Simulation summary

## Sc4InC2Bi (P-6m2)
DFT-r2SCAN results
reflection dip wavelength λ$_{dip}$: 410 nm
reflectance at the local minimum of the reflection spectrum: 37 %

## CsBe2TiF8 (P-1)
r2SCAN+U results
electron occupation of the 5p subshell per cesium atom: 5.9
centroid of the occupied Cs 5p PDOS (E$_{VBM}$ = 0): -7.12 eV
electron occupation of the 3d subshell per titanium atom: 1.9
centroid of the occupied Ti 3d PDOS (E$_{VBM}$ = 0): -3.52 eV
electron occupation of the 2p subshell per fluorine atom: 5.6
centroid of the occupied F 2p PDOS (E$_{VBM}$ = 0): -5.43 eV

## monoclinic BiIrO$_{4}$ (C2/c)
DFT-HSE06 results
largest absolute integrated magnetization in any Ir atomic sphere: 0.78 μ_B
largest absolute integrated magnetization in any O atomic sphere: 0.19 μ_B

## orthorhombic Sr$_{2}$Ni$_{3}$ (Cmce)
DFT-r2SCAN results
average net Bader charge per Sr atom: 1.20 e
average net Bader charge per Ni atom: -0.80 e

## CmSbO4 (P21/c)
DFT-r2SCAN results
separation of the two highest valence bands in the VBM spin channel: 0.01 eV

## monoclinic Pd$_{2}$GaAs (P2$_{1}$/c)
DFT-r2SCAN results
density of states at the Fermi level: 0.26 per eV per atom

## CuTaO3F (P-1)
DFT-r2SCAN results
net spin moment: 0.00 μB/atom

## Cs2BaBe2F8 (R-3m)
DFT-r2SCAN results
average net Bader charge per Cs atom: 0.92 e
average net Bader charge per Ba atom: 1.77 e
average net Bader charge per Be atom: 1.78 e
average net Bader charge per F atom: -0.90 e

## tetragonal Zn$_{2}$AsAt (I$\bar{4}$2d)
r2SCAN with spin–orbit coupling results
Δ$_{SO}$: 1.31 eV
spin-orbit-induced spin splitting in the valence band: 0.00 meV
spin-splitting energy ΔE (CB): 0.00 meV

## orthorhombic Ba$_{3}$Ag$_{3}$InTe$_{6}$ (Cmc2$_{1}$)
r2SCAN+rVV10 results
density of states effective mass for electrons: 0.26 m_e
effective density of states at the conduction band edge at 300 K: 3.3e+18 cm^-3
CB1–CB2 separation: 0.21 eV
hole effective mass: 0.54 m_e
valence band DOS mass: 0.79 m_e
300 K effective density of valence-band states N$_{V}$: 1.8e+19 cm^-3

## InSbSe2 (R-3m)
r2SCAN+rVV10 results
450 nm reflectance: 62 %
550 nm reflectance: 69 %
633 nm reflectance: 72 %
650 nm reflectance: 72 %

## triclinic C$_{8}$H$_{15}$NO$_{2}$ (P$\bar{1}$)
r2SCAN+rVV10 results
electron effective mass m$_{e}$* at 11° to [1$\bar{1}$0]: 2.5 m_e
electron effective mass m$_{e}$* at 23° to [110]: 8.7 m_e
effective electron mass at 3° to the ab-plane normal: 16 m_e

## tetragonal Rb$_{2}$CuCl$_{2}$F$_{4}$ (I4/mmm)
DFT-r2SCAN results
d$_{NN}$(Cu–F): 1.86 Å
shortest Cl–Cl distance: 2.08 Å
d$_{NN}$(Rb–F): 3.05 Å

## monoclinic BiInSeS$_{2}$ (P2$_{1}$/m)
r2SCAN+rVV10 results
valence band DOS mass: 2.5 m_e
300 K effective density of valence-band states N$_{V}$: 9.7e+19 cm^-3
energy separation between the two highest valence bands: 0.00 eV

## monoclinic AgNb$_{3}$O$_{8}$ (P2$_{1}$/c)
r2SCAN shifted to the HSE06 gap results
long-wavelength index of refraction: 2.30
high-frequency dielectric constant: 5.30
index of refraction n for 589 nm light: 2.40
long-wavelength birefringence: 0.117
birefringence (λ = 589 nm): 0.142
Abbe value: 16

## monoclinic PuSnCl$_{5}$ (P2$_{1}$/m)
r2SCAN+rVV10 results
zz component of the Sn electric-field-gradient tensor in its principal axis system: 5.53 ×10²¹ V/m²
Sn-site field-gradient asymmetry parameter: 0.91